First-principles data

At the HSE06 level, a neutral C vacancy in V2CGe (space group R3m) (28-atom cell, from the pure elements) (remark: doubtful: it includes the strain energy of another functional's geometry) shows an energy of formation of 2.03 eV.
According to r2SCAN+SOC, a neutral niobium vacancy defect (next to 6 Mo and 2 Nb) in Mo2WNb3 (space group Cmmm, #65) (24-atom supercell, referenced to the pure elements) (remark: doubtful: it includes the strain energy of another functional's geometry) has an energy of formation of 4.16 eV.
At the PBEsol level, neutral interstitial barium in AgYBaS2Se (space group Cmcm, #63) (36-atom supercell, referenced to the pure elements) (remark: doubtful) shows an energy of formation of 1.52 eV.
According to HSE06, a neutral gallium-on-tin antisite in Sn2Ga3NiY3 (space group P31m, #157) (27-atom supercell, referenced to the pure elements) (remark: doubtful: it includes the strain energy of another functional's geometry) has an energy of formation of -0.08 eV.
According to LDA, a neutral iron vacancy defect (site 4 of 4) in CoFe7 (space group R-3m, #166) (32-site supercell, μ_Co at the Co-rich limit) (remark: doubtful: it includes the strain energy of another functional's geometry) has an energy of formation of 3.12 eV.
According to r²SCAN, a neutral selenium vacancy defect (site 4 of 4) in Mo2WNbSe8 (space group Imm2, #44) (24-atom supercell, referenced to the pure elements) (remark: doubtful: it includes the strain energy of another functional's geometry) has an energy of formation of 2.77 eV.
According to MACE-MPA-0 (machine-learned potential), a neutral oxygen vacancy defect (site 1 of 3) in strontium stannate (space group P2_1/m, #11) (30-atom supercell, referenced to the pure elements) (remark: doubtful: it relaxed to a cell whose proportions differ from the given one's by over 8%) has an energy of formation of 2.77 eV.
At the LDA level, a neutral Zr vacancy in Zr2In9 (space group P-3) (33-atom cell, In-rich) (remark: doubtful: it includes the strain energy of another functional's geometry) shows an energy of formation of 0.50 eV.
According to r²SCAN, a neutral manganese-on-palladium antisite (next to 2 Mn and 10 Pd) in Pd8Mn (space group I4/mmm, #139) (27-site supercell, μ_Mn at the Mn-rich limit) (remark: doubtful: it includes the strain energy of another functional's geometry) has an energy of formation of -1.47 eV.
According to PBEsol, neutral interstitial nickel in NiPt3La4 (space group Pmm2, #25) (32-atom supercell, referenced to the pure elements) has an energy of formation of 0.42 eV.
According to r²SCAN, a neutral iron vacancy defect (7-fold site) in Ga2Fe7Sc3 (space group C2/m, #12) (36-atom supercell, referenced to the pure elements) has an energy of formation of 2.07 eV.
At the MACE-MPA-0 (machine-learned potential) level, a neutral cobalt-on-palladium antisite (next to 5 Co, 3 Ni and 5 Pd) in Ni5Pd2Co3 (space group Cm, #8) (30-atom supercell, referenced to the pure elements) shows an energy of formation of 0.16 eV.
According to PBEsol, a neutral oxygen vacancy defect (site 4 of 4) in Sn2TaBa3O9 (space group P2/m, #10) (30-atom supercell, referenced to the pure elements) has an energy of formation of 2.99 eV.
At the r2SCAN+SOC level, a neutral indium-on-silicon antisite (site 2 of 3) in InPd3La2Si4 (space group P-4m2, #115) (30-atom supercell, referenced to the pure elements) (remark: doubtful: it includes the strain energy of another functional's geometry) shows an energy of formation of 0.58 eV.
At the PBEsol level, a neutral strontium vacancy defect (14-fold site) in BiGa5Sr5 (space group P-6m2, #187) (33-atom supercell, referenced to the pure elements) shows an energy of formation of 0.81 eV.
At the PET-OMat-S (machine-learned potential) level, a neutral nitrogen interstitial in Rh3W (space group C2/m, #12) (32-site supercell, μ_Rh at the Rh-rich limit) shows an energy of formation of 0.91 eV.
According to r²SCAN, a neutral Ti vacancy (3-fold site) in Ti2MoC2Si (space group P-6m2) (48-atom cell, from the pure elements) has an energy of formation of 5.18 eV.
At the MACE-MPA-0 (machine-learned potential) level, a neutral arsenic vacancy defect (site 2 of 3) in ordered InAs0.875Sb0.125 (space group I-42m, #121) (32-atom supercell, referenced to the pure elements) shows an energy of formation of 1.86 eV.
According to HSE06, a neutral zinc-on-scandium antisite in ZnNiRhSc (space group F-43m, #216) (32-atom supercell, referenced to the pure elements) (remark: doubtful: it includes the strain energy of another functional's geometry) has an energy of formation of 0.89 eV.
According to r²SCAN, a neutral hydrogen interstitial in LiFrPo (space group P4/nmm, #129) (24-atom supercell, referenced to the pure elements) has an energy of formation of 1.96 eV.
At the r2SCAN+rVV10 level, neutral interstitial niobium in InNiNb4C2 (space group P-6m2, #187) (32-atom supercell, referenced to the pure elements) shows an energy of formation of 7.66 eV.
At the PBEsol level, a neutral tin vacancy defect in SnAu2Sb2 (space group R-3m, #166) (35-atom supercell, referenced to the pure elements) shows an energy of formation of 1.48 eV.
According to LDA, a neutral arsenic vacancy defect (site 1 of 2) in K2As3 (space group Fmmm, #69) (30-site supercell, μ_K at the K-rich limit) (remark: doubtful: it includes the strain energy of another functional's geometry) has an energy of formation of 0.45 eV.
According to r2SCAN+SOC, a neutral aluminum vacancy defect (site 1 of 2) in Al3Ta2Hf4C3 (space group C2/c, #15) (24-atom supercell, referenced to the pure elements) (remark: doubtful: it includes the strain energy of another functional's geometry) has an energy of formation of 3.16 eV.
At the r2SCAN+SOC level, a neutral zirconium vacancy defect (next to 1 Hf, 12 Zn and 3 Zr) in ordered Hf0.25Zr0.75Zn2 (space group P3m1, #156) (36-atom supercell, referenced to the pure elements) shows an energy of formation of 1.62 eV.
At the rVV10 level, a neutral fluorine vacancy defect (site 2 of 2) in SnI2O6F2 (space group P2_1, #4) (44-atom supercell, referenced to the pure elements) (remark: doubtful: the cell isn't fully relaxed) shows an energy of formation of 4.19 eV.
According to PET-OMat-S (machine-learned potential), a neutral palladium vacancy defect (next to 3 Cu, 1 Ni and 8 Pd) in CuNiPd6 (space group C2/m, #12) (32-atom supercell, referenced to the pure elements) has an energy of formation of 1.30 eV.
According to HSE06, a neutral germanium vacancy defect (next to 3 Si and 1 Sn) in Sn2Si2CGe3 (space group Cmm2, #35) (32-atom supercell, referenced to the pure elements) (remark: doubtful: it includes the strain energy of another functional's geometry) has an energy of formation of 3.24 eV.
At the r2SCAN+D3(BJ) level, a neutral nitrogen vacancy defect in Al2Ta4CN (space group P-3m1, #164) (32-atom supercell, referenced to the pure elements) shows an energy of formation of 2.31 eV.
At the HSE06 level, a neutral silicon vacancy defect (site 1 of 3) in AgPt3La2Si4 (space group P-4m2, #115) (40-atom supercell, referenced to the pure elements) (remark: doubtful: it includes the strain energy of another functional's geometry) shows an energy of formation of 2.06 eV.
At the SG4 level, a neutral lanthanum-on-copper antisite in ZnCuLa4 (space group P4/mmm, #123) (24-atom supercell, referenced to the pure elements) (remark: doubtful: it includes the strain energy of another functional's geometry) shows an energy of formation of 0.42 eV.
According to rVV10, a neutral He interstitial in TeBr4 (space group C2/c) (30-atom cell, Te-rich) (remark: doubtful: it relaxed to a cell whose proportions differ from the given one's by over 8%) has an energy of formation of 0.24 eV.